First-principles data

* TaNbC2 [P-6], -2.4% biaxial strain in the (0001) plane: DFT-PBEsol ε<sub>zz</sub> (z normal to the (0001) plane) 1.751 %